Calculated properties

We ran HSE06 hybrid DFT on the (110) surface of LiTlSe2 (space group I-42d) (4.2 Å film) and found that its CBM depth below vacuum is 4.01 eV.
We ran HSE06 hybrid DFT on Si on the Sb site (SiSb) (10-fold site) in Au1 K1 Rb1 Sb1 (space group Amm2, #38) (substitution level 1/8) and found that its substitution energy is 1.96 eV.
When Ca1 Mg1 N12 (space group F222, #22) is calculated with HLE16, the electron effective mass is 1.03 mₑ.
We ran SevenNet-l3i5 (machine-learned potential) on Ba1 Ga2 Ir1 (space group P6₃/mmc, #194) (remark: without LO-TO splitting) and found that its highest optical phonon frequency at Γ is 175 cm-1.
When the (100) Bi2 Ca2 Cd1 surface (space group Cmc2₁, #36) (7.1 Å slab) is calculated with HSE06 hybrid DFT, the ionisation energy is 4.12 eV.
When TaW2Mo (space group Immm) is calculated with DFT-LDA, the electronic density of states near the Fermi level (within about 0.2 eV) is 0.413 states/eV per atom and the average v_F is 7.640 10⁵ m/s.
We ran r2SCAN meta-GGA on Re substituting for Zn (site 3 of 3) in Zn3Mo2O9 (space group P21/m) (1 in 6) and found that its net spin magnetisation per cell is 1 μ_B.
We ran r2SCAN meta-GGA on Ag1 Co3 Pt1 Rh1 (space group Cm, #8) and found that its electronic density of states near the Fermi level (within about 0.4 eV) is 0.822 states/eV per atom, its DOS spin polarization near E_F is -63.40 % and its largest local spin magnetic moment μ_spin is 2.137 μ_B.